Computed values

At the r2SCAN+D3(BJ) level, Kr (space group Fm-3m) (+1% biaxial strain in the (111) plane) shows an energy relative to the unstrained cell of 0.203 meV/atom and a mean in-plane stress, positive in tension of 0.068 GPa.